Computed values

compound & symmetry & system & theory & remark & total spin magnetic moment of the cell [Bohr magnetons] & max. atomic spin moment ms [Bohr magnetons] \\
\hline
Pb5Se3SnTe3 & Cm & neutral Sn-on-Te antisite (site 1 of 3), 36-atom host supercell & N12 & doubtful: the moment doesn't fit the electron count, so bands are partly filled on this k-mesh & 0.637 & 0.087 \\
CdHgTe4Zn2 & Amm2 & neutral vacancy on the Cd sublattice, 32-atom host supercell & r2SCAN & doubtful: the moment doesn't fit the electron count, so bands are partly filled on this k-mesh & 1.029 & 0.109 \\